The (112̄0) facet of Ga₃B₂P₃Sb₂ in R3m (5.6 Å thick film) was studied in DFT (LDA), where its ionization energy equals 5.0 eV.
The (110) surface of HfNH in F-43m (10.4 Å film) was studied in sX-LDA, where its ionization energy equals 5.1 eV.
The (010) facet of HfO₂ (hafnium dioxide) in Pmn2₁ (10.2 Å thick film) was studied in r2SCAN-L, where its ionization energy equals 7.8 eV.
A Pb substitutional on P (Pb_P) in a sheet of LiAlP₂S₆ (substitution level 1/8) was studied in MS0, where its ionization energy equals 6.6 eV.
Within DFT-r2SCAN, the (112̄0) facet of KHS (potassium bisulfide) in R3m (7.4 Å thick film) is found to have an ionization energy of 4.9 eV.
Within DFT-PBEsol, the (112̄0) facet of MgBeZnTe₃ in P3m1 (10.6 Å thick film) is found to have an ionization energy of 5.4 eV.
The (010) facet of Ga₂AlPAs₂ in Imm2 (17.8 Å thick film) was studied in MS2, where its ionization energy equals 5.4 eV.
The (110) facet of PbSn₂S₂Se in Cmc2₁ (17.0 Å thick film) was studied in DFT-r2SCAN (remark: doubtful: the cells may differ in a second way, such as a distortion that only some of them made, so their differences needn't come from the stated change), where its ionization energy equals 4.8 eV.
The (010) facet of AlNbO₄ (aluminium niobate) in P2₁2₁2 (9.9 Å thick film) was studied in DFT-PBEsol, where its ionization energy equals 6.6 eV.
A sheet of Mo₂SSe₂Te in Cm (thickness of 4 layers) was studied in rVV10 (remark: doubtful), where its ionization energy equals 4.7 eV.
The (100) facet of CdSn₄Se₅ in I4/m (9.3 Å thick film) was studied in WC, where its ionization energy equals 4.4 eV.
Within mTASK, the (100) facet of In₄GaAs₂Sb₃ in Imm2 (6.7 Å thick film) is found to have an ionization energy of 4.7 eV.
Within MGGAC, the (010) surface of Ga3NAsSb in Cm (3.8 Å film) is found to have an ionization energy of 5.8 eV.
Within HISS, the (001) surface of Sr2SnS3 in C2/c (11.9 Å film) is found to have an ionization energy of 4.0 eV.
Within DFT-PBEsol, the (101̄0) facet of ScGaO₃ in P6₃/mmc (8.6 Å thick film) is found to have an ionization energy of 5.3 eV.
Within HISS, a sheet of ThOPo in P4/nmm (1 layer) is found to have an ionization energy of 5.8 eV.
The (112̄0) facet of GaAl₃N₂P₂ in P3m1 (7.0 Å thick film) was studied in DFT-HSE06, where its ionization energy equals 5.8 eV.
The (11-20) surface of Li2SrSe2 in P-3m1 (8.6 Å film) was studied in TPSS, where its ionization energy equals 4.8 eV.
Within DFT-HSE06, the (010) surface of MgCd3SSe3 in Cm (6.4 Å film) is found to have an ionization energy of 6.5 eV.
A sheet of ScSiSe3 was studied in DFT-r2SCAN, where its ionization energy equals 6.5 eV.
Within PBEsol+D3, the (001) facet of SnO₂ (stannic oxide) in Pnma (16.9 Å thick film) is found to have an ionization energy of 8.1 eV. In the lab, SnO2 (P42/mnm) shows an ionisation energy of 7.9 eV (valence band maximum relative to vacuum).
The (11-20) surface of BaSrTe2 in R3m (7.0 Å film) was studied in PBEsol+D3(BJ), where its ionization energy equals 3.8 eV.
A sheet of MgSnAt₄ in C2/m (thickness of 2 layers) was studied in vdW-DF-cx, where its ionization energy equals 5.3 eV.
Within DFT-r2SCAN, the (010) facet of CsOsNO₃ in Pnma (3.6 Å thick film) is found to have an ionization energy of 7.0 eV.